formula  space group  case  theory  remark  κ_l,avg (300 K, BTE, r2SCAN, mass of one element modified) [W/mK]  largest principal value of the r2SCAN BTE lattice thermal conductivity tensor at 300 K with the mass of one element artificially altered [W/mK]  lowest directional κ_L at 300 K (r2SCAN, phonon BTE, mass of one element altered) [W/mK]  κ_lat anisotropy ratio (max/min) at 300 K from the r2SCAN phonon BTE with mass substitution on a single element  mean phonon thermal conductivity of the isotopically pure crystal at 300 K from the Boltzmann transport equation in r2SCAN, with the mass of one element altered [W/mK]  lattice thermal conductivity along the a axis at 300 K from the Boltzmann transport equation in r2SCAN with the atomic mass of one element changed [W/mK]
NiOsO4  Cmmm, orthorhombic  temperature: 300, mass of: Os, mass: 58.7  Boltzmann equation in r2SCAN, with Os's mass set to 58.7  without scattering by electrons or spins  25.84  35.90  19.24  1.87  26.31  22.37